Calculated properties

compound	symmetry	case	theory	remark	result
orthorhombic Ba5Rh2Au	Fmmm	neutral rhodium vacancy (site 2 of 2), 32-atom host supercell, chemical potentials taken from the elemental phases	r2SCAN+SOC	doubtful: it includes the strain energy of another functional's geometry	formation energy E_f 0.6 eV
orthorhombic Zr3HfO8	Pmm2	nitrogen on the oxygen site (site 1 of 6), doped with 12.5% nitrogen	HSE06@PBE	-	theoretical maximum gap around the Fermi energy 2.549 eV; theoretical energy gap between occupied and unoccupied states 2.549 eV; total spin moment per cell 1 μ_B; largest atomic spin magnetic moment 0.273 μ_B
trigonal NiCu2Zn3	P-3m1	neutral antisite copper on the zinc sublattice (next to 7 Cu and 1 Ni), 36-atom host supercell	HSE12s	-	electronic density of states near the Fermi level (within about 0.4 eV) 0.265 states/eV per atom
orthorhombic Ti3GeN	Cmcm	-	r²SCAN	-	electronic density of states near the Fermi level (within about 0.4 eV) 0.517 states/eV per atom